DFT results

compound  space group  system  theory  remark  formation energy per atom [eV per atom]  measured
orthorhombic Sr₂Ga₃  Fdd2  -  r2SCAN  -  -0.47  -
monoclinic Cd₃HgMg₄S₂Se₆  Cm  -  PET-OMAD-S (machine-learned potential)  -  -0.86  -
trigonal Li₂HfBr₆  P-31m  -  r2SCAN+D3(BJ)  -  -1.89  -
monoclinic TaWS₂Se₂  Cm  isolated sheet, thickness 1 layer  HSE06+D3(BJ)  doubtful: it includes the strain energy of another functional's geometry  -0.77  -
Co4Cu  P-6m2  -  PBEsol  -  0.05  -
tetragonal RuRh₂Ga₃  P4/mmm  -  r2SCAN+D3(BJ)  -  -0.66  -
orthorhombic HfZr₂N  Cmc2₁  -  HSE06  doubtful: it includes the strain energy of another functional's geometry  -1.00  -
orthorhombic Zr₃Pd₃GeSi₂  Imm2  -  optPBE-vdW  doubtful: it includes the strain energy of another functional's geometry  -0.73  -
orthorhombic Sb₃AsS₆  Pmc2₁  isolated sheet, thickness 1 layer  rev-vdW-DF2  doubtful: it includes the strain energy of another functional's geometry  -0.20  -
rhombohedral BaSr₂Ru₃O₉  R3m  -  SevenNet-0 (machine-learned potential)  -  -1.79  -
orthorhombic Sr₂Al₂O₅  Ima2  -  SevenNet-0 (machine-learned potential)  -  -2.97  -
trigonal Fe₃Co₅Pd₂  P3m1  -  r2SCAN  -  0.09  -
tetragonal Ni₅Pt₄  I4/mmm  -  PBEsol  -  -0.06  -
tetragonal PdAg₄Zn₅  P4/mmm  -  HSE06  doubtful: it includes the strain energy of another functional's geometry  -0.19  -
tetragonal BaGeAs₂  I-42d  -  PBEsol  -  -0.58  -
tetragonal Mo₈Cr  I4/mmm  -  PET-OMat-S (machine-learned potential)  -  0.03  -
tetragonal TaVFe  P4/nbm  -  HSE06  -  0.44  -
AsPN2F4  Cm  -  PBEsol+D3(BJ)  -  -1.31  -
orthorhombic PuBr₃ (plutonium tribromide)  Cmcm  isolated sheet, thickness 1 layer  rVV10  -  -1.88  -
tetragonal BeZn₃S₄  I-42m  -  PBEsol  -  -0.89  -
tetragonal Sr₂Pt₃ZnGe₄  P-4m2  -  PET-MAD-S 1.6 (machine-learned potential)  -  -0.76  -
LN-type zinc metatitanate  -  -  RPA@r2SCAN  doubtful: it includes the strain energy of another functional's geometry  -2.60  ZnTiO3 (R-3): formation enthalpy = -309.1 kcal/mol, or -2.681 eV/atom (298 K)
rhombohedral SrCu  R-3m  -  PET-MAD-S 1.6 (machine-learned potential)  -  -0.09  -
Y3Al  Pm-3m  -  PET-MAD-S 1.6 (machine-learned potential)  -  -0.20  -